Computed values

crystal & space group & case & theory & remark & result \\
\hline
A15 V3Sn & Pm-3n & +1.5% biaxial strain in the (001) plane & DFT-r2SCAN & - & DOS within ~0.2 eV of E$_F$ 1.255 states/eV per atom \\
B1 P1 & P$\bar{6}$m2, No. 187 & - & DFT-PBEsol & - & DOS within ~0.2 eV of E$_F$ 0.310 states/eV per atom; average band velocity magnitude at E$_F$ 14.26 10⁵ m/s; ΔE relative to the ZB phase 1222 meV atom⁻¹ \\
Ir1 Rh1 & P4/mmm, No. 123 & under biaxial strain of -1.5% in the (001) plane & DFT (LDA) & - & DOS within ~0.2 eV of E$_F$ 1.135 states/eV per atom; average band velocity magnitude at E$_F$ 6.017 10⁵ m/s \\
Pt2O & P-3m1 & - & RPBE & doubtful & DOS within ~0.2 eV of E$_F$ 0.256 states/eV per atom \\